According to r2SCAN on r2SCAN+rVV10 geometries, the reaction Si-O + NH3 → Si-NH2 + H-O of one molecule with one Si-O bond in non-crystalline SiO2 of normal mass density from a bond-switching simulation (at one 1.63 Å bond picked for a low transition state, with the attacked Si bonded to 4 O, and the leaving O to 2 Si at an angle of 133° to the bond) (remark: barely checked against measurements; the glass is a bond-switching model; probably about 0.2 eV too low, to judge by coupled cluster on molecules) has a TS energy (relative to the isolated molecule and bare glass) of 0.78 eV.